First-principles data

When an atomically thin sheet of BiSbSeTe<sub>2</sub> is calculated with r2SCAN, the calculated width of the largest electronic gap close to E<sub>F</sub> is 0.937 eV and the calculated gap between the highest occupied and lowest unoccupied levels is 0.937 eV.